* LiCdBO3 in P-6: r2SCAN+rVV10 ΔE_f -2.17 eV per atom
* FeIr4Zn3 in Im-3m: r²SCAN calculated band gap 0.00 eV
* Pb(NO3)F in Amm2: QSGW with the vertex quasiparticle band gap from QSGW including vertex corrections 6.22 eV, minimum direct band gap from QSGW with vertex corrections 6.48 eV
* MoCaBa2O6 in Fm-3m: HSE calculated band gap 3.46 eV
* dihafnium sulfide (Hf2S) in P63/mmc: anisotropic Eliashberg theory in PBEsol anisotropic Eliashberg T_c 0.0 K
* antiperovskite Ni3FeN: r2SCAN, from the Fermi surface mean plasma frequency 3.56 eV
* lutetium orthoborate (LuBO3) in Cmcm: r²SCAN calculated band gap 4.69 eV
* Ni5TiKTe2 in P4/mmm: r2SCAN+rVV10 total solar absorptance of a smooth, flat surface 51 %, Q_LSP (−ε′/ε″) at 1064 nm 0.00, reflectance at 1064 nm 44 %, visible light transmission (VLT) at 10 nm film thickness 31 %, 1064 nm reflectivity contrast between light polarizations 2 points
* LaCuAl4Si2 in P4/mmm: GGA-PBEsol net magnetic moment μ 0.00 Bohr magnetons per atom
* AlReTi in I4mm: GGA-PBEsol cell volume per atom 14.9 Å³/atom
* rhombohedral potassium iodate: r²SCAN high-frequency relative permittivity 3.41, lowest Γ-point optical vibrational wavenumber 86 cm-1, wavenumber of the highest vibrational mode at the Brillouin zone center with TO–LO splitting 807 cm-1, mean polar phonon frequency 98 cm-1
* NbNiTe5 in Cmcm: r2SCAN+rVV10 largest principal value of the plasma frequency tensor 4.05 eV, anisotropy ratio of the plasma frequency (max/min) 2.90
* NaBaP in P4/nmm: r2SCAN+rVV10 with independent particles and HSE06's gap ε_∞ (IPA) 7.55, spread of the absorption onset energy E_onset between polarisations 0.91 eV, absorption coefficient at 589 nm 4.02 per μm
* Bi3LaO4S2 in Pm: HSE calculated lowest direct bandgap 2.54 eV
* LaLiGeSe4 in Ama2: r2SCAN+rVV10 ΔE_f -1.32 eV per atom
* Ba2Ge5Si3O18 in P-6: the Bethe-Salpeter equation (on r2SCAN's bands) total oscillator strength of the first bright excitonic transition 0.96 per nm³, singlet–triplet exchange splitting of the lowest exciton 211.2 meV, first bright exciton's oscillator strength in its most strongly absorbed polarisation 1.4 per nm³, BSE binding energy of the lowest singlet exciton 0.767 eV, energy of the first bright exciton relative to the lowest singlet exciton 355 meV, energy of the first non-dark singlet exciton relative to the lowest singlet 52 meV
* PtMgCa in Pnma: r²SCAN spin polarization of the current (negative for minority spin) 0.0 %, anisotropy ratio of the plasma frequency (max/min) 1.09
* Co2MgB2 in I4/mmm: r²SCAN net magnetic moment μ 0.00 Bohr magnetons per atom
* tungsten sulfide tetrabromide (WSBr4) in I4: HSE calculated band gap 2.17 eV
* Li2MgPb3 in P4/mmm: GGA-PBEsol ρ_calc 7.95 g/cm³, DOS at E_F 0.34 per eV per atom
* ZnBeNa2P2 in Ibam: r2SCAN, of the electrons alone, at long wavelengths optical anisotropy Δn 0.399
* beryllium titanate (BeTiO3) in R-3c: HSE (remark: without LO-TO splitting) highest optical phonon frequency at Γ 906 cm-1
* PbYb2 in P63/mmc: PBEsol, quasi-harmonic to first order average linear thermal expansion coefficient at 300 K (PBEsol) 19.9 ppm/K, thermodynamic Gruneisen parameter γ_th from PBEsol at T = 300 K 1.61, thermal pressure coefficient αK_T at 300 K (PBEsol) 2.41 MPa/K
* CaBeSi2 in Cmcm: r2SCAN+rVV10 ρ_calc 2.60 g/cm³, signed distance to the hull of all other phases (positive above) 67 meV/atom, cohesive energy 4.23 eV per atom, DOS at E_F 0.20 per eV per atom